First-principles data

formula & case & method & remark & Cl 2p3/2 core ionization energy (relative to the vacuum level of the surface with no adsorbate, calibrated using one experimental peak) [eV] \\
\hline
amorphous SiO$_{2}$ terminated with 2.1 OSiMe3 and 2.1 OH per nm² & Cl atom (bonded to Hf; Cl-Hf 2.34 Å; one of 2 alike) of intact adsorbed HfCl4, surface concentration Γ = 0.69 nm⁻² & r²SCAN ΔSCF on r²SCAN+rVV10 geometries & its lab check passed, but had no case like this; one small patch, and a learned potential made the glass; the surface is metastable, as it has a lower form & 203.64 \\
hydroxylated m-HfO$_{2}$(-111) slab with 2.3 singly coordinated and 2.3 bridge-bonded OH groups per nm² of surface & Cl atom (in Cl4W; bonded to W) of the adsorbed product of the step O-H* + WCl5 → O-WCl4* + HCl, surface concentration Γ = 0.76 nm⁻² & HSE06 ΔSCF on r²SCAN+rVV10 geometries & its lab check passed, but had no case like this; the product may have lower forms & 203.47 \\